Calculated properties

compound  symmetry  case  theory  remark  work function [eV]
V2Mo5  C2/m  (001) surface, 13.6 Å film  DFT (PBEsol)  -  3.82
Pt<sub>3</sub>Se<sub>4</sub>Te<sub>2</sub>  -  In<sub>Pt</sub> (next to 3 Se and 3 Te) in a sheet, 1 out of 9  MS2  doubtful  5.11
SnZn2Sb2  I4cm  (100) surface, 12.5 Å film  DFT (r2SCAN)  -  4.98
TiRu2Si  Fm-3m  (110) surface, 18.9 Å film  HISS  -  4.24
SrMgPt2Zn  I-4m2  (100) surface, 8.3 Å film  DFT (r2SCAN)  -  3.49
Sc<sub>2</sub>N (11-20)  P6<sub>3</sub>mc, no. 186  8.0 Å thick  HISS  -  3.21
LaSc<sub>2</sub>Al<sub>2</sub> (100)  P4/mbm, no. 127  4.3 Å thick  hybrid DFT (HSE06)  -  3.88
CrB-type LaGa (100)  Cmcm, no. 63  8.9 Å thick  r²SCAN+SOC  -  2.87
Ni<sub>2</sub>H (10-10)  P-3m1, no. 164  10.9 Å thick  HSE12s  doubtful  3.51
V3Mo  Cmcm  (010) surface, 4.2 Å film  r²SCAN+SOC  -  4.54
Sc<sub>2</sub>Ni<sub>3</sub>Zn (10-10)  P6<sub>3</sub>/mmc, no. 194  4.3 Å thick  r²SCAN+rVV10  -  3.58
Ni<sub>4</sub>Cu<sub>3</sub>Al (100)  I4/mmm, no. 139  7.2 Å thick  DFT (PBEsol)  -  4.87
Pd<sub>2</sub>AsTe (11-20)  P-6m2, no. 187  7.9 Å thick  hybrid DFT (HSE06)  -  4.92
WSTe  P63mc  sheet, 4 layers  DFT (PBEsol)  doubtful  3.16
VTi<sub>3</sub>C<sub>3</sub>N (11-20)  R3m, no. 160  4.5 Å thick  hybrid DFT (HSE06)  -  4.02
Fr3Bi  Fm-3m  (110) surface, 6.6 Å film  BEEF-vdW  -  2.38